DFT results

PBEsol gives LaAlO3 [Imma] a maximum first-shell bond length around lanthanum of 2.914 Å.